[WC] wurtzite BeSe (P63mc), +1.5% biaxial strain in the (11-20) plane: volume = 17 Å3/atom